compound  symmetry  case  method  remark  ²⁹Si isotropic hf coupling (Axx + Ayy + Azz)/3 [MHz]  A_dip(²⁹Si) (A∥ = A_iso + 2A_dip) [MHz]
β-silicon nitride  -  defect pair of H at an interstitial site and a substitutional C impurity at the N site (H_i–C_N), charge -1, spin 1/2, on the N site with 3 Si at a mean 1.74 Å, about Cs symmetry, nucleus: Si with 4 N at 1.73 to 1.84 Å, with the most spin, mean of 2 alike  r²SCAN on HSE06 geometries  this charge is never the stable one; the isotropic part lacks core polarization  -60.1  -20.7
diamond cubic silicon  #227  Re on a lattice site (Re_Si), charge +1, spin 1, about Td symmetry, nucleus: Si with 4 Si at 2.35 to 2.37 Å, 3.88 Å from the atom with the most spin, mean of 12 alike  PBEsol on HSE06 geometries  another electronic state than HSE06's; not a gapped ground state in this method; the isotropic part lacks core polarization  -3.99  -0.40